{"formula": "polar orthorhombic (Pca21) Hf0.5Zr0.5O2 with Ce on 6.25% of the cation sites", "case": "(111) film at -2% biaxial strain, one quasi-random Hf15Zr15Ce2O64 cell, uniform polarization reversal with oxygen crossing the cation planes, through Pbcm", "xc": "r2SCAN+rVV10", "volume per cation site (TS) [Å3]": 32.67, "computed bandgap energy (at the transition state) [eV]": 2.38}
{"formula": "monoclinic (P21/c) HfO2 with La on 12.5% of the cation sites and compensating vacancies on 3.12% of the O sites", "case": "clamped to the polar phase's (111) plane at +2% biaxial strain, in its own lowest orientation, one quasi-random Hf28La4O62 cell", "xc": "r2SCAN+rVV10", "crystal volume per cation-sublattice site [Å3]": 34.75, "average in-plane stress (positive = tensile, negative = compressive) [GPa]": -2.1}
{"formula": "AlN with 16.7% cation-site La doping in the layered-hexagonal (h-BN-type) phase, layers held planar", "case": "film constrained in plane to the (0001) net of the wurtzite phase, equibiaxial strain -1%, alloy modeled by one Al40La8N48 SQS", "xc": "r2SCAN+rVV10", "crystal volume per cation-sublattice site [Å3]": 23.84, "ratio of lattice constants c/a": 1.660, "average in-plane stress (positive = tensile, negative = compressive) [GPa]": -12.6}
{"formula": "tetragonal polymorph of Hf0.5Zr0.5O2 (P42/nmc) with titanium replacing 12.5% of the host cations", "case": "zero pressure, one Hf14Zr14Ti4O64 SQS", "xc": "r2SCAN+rVV10", "remark": "the tetragonal cell is distorted, and is tetragonal only on average", "crystal volume per cation-sublattice site [Å3]": 33.26}
{"formula": "cation-deficient wurtzite ZnO with 4.17% of cation sites vacant to compensate Hf on 4.17% of cation sites", "case": "zero pressure, one Zn44Hf2O48 SQS", "xc": "r2SCAN+rVV10", "crystal volume per cation-sublattice site [Å3]": 23.43, "ratio of lattice constants c/a": 1.580, "⟨u⟩": 0.3878}
{"formula": "Ce-substituted Pca2₁ Hf0.5Zr0.5O2, 12.5% of cation sites", "case": "stress-free, single Hf14Zr14Ce4O64 special quasirandom structure, collective polarization reversal through the nonpolar tetragonal intermediate", "xc": "r2SCAN+rVV10", "volume per cation site (TS) [Å3]": 34.43, "computed bandgap energy (at the transition state) [eV]": 2.49}
{"formula": "tetragonal (P42/nmc) Hf0.5Zr0.5O2 with Ga on 12.5% of the cation sites and compensating vacancies on 3.12% of the O sites", "case": "clamped to the polar phase's (111) plane at -2% biaxial strain, in its own lowest orientation, one quasi-random Hf14Zr14Ga4O62 cell", "xc": "r2SCAN+rVV10", "remark": "the tetragonal cell is distorted, and is tetragonal only on average", "crystal volume per cation-sublattice site [Å3]": 32.68, "average in-plane stress (positive = tensile, negative = compressive) [GPa]": -2.6}
{"formula": "Al0.67Sc0.33N with 8.33% cation-site Ga doping in the layered-hexagonal (h-BN-type) phase, layers held planar", "case": "film constrained in plane to the (0001) net of the wurtzite phase, equibiaxial strain -1%, alloy modeled by one Al28Sc16Ga4N48 SQS", "xc": "r2SCAN+rVV10", "crystal volume per cation-sublattice site [Å3]": 20.72, "ratio of lattice constants c/a": 1.416, "average in-plane stress (positive = tensile, negative = compressive) [GPa]": -31.6}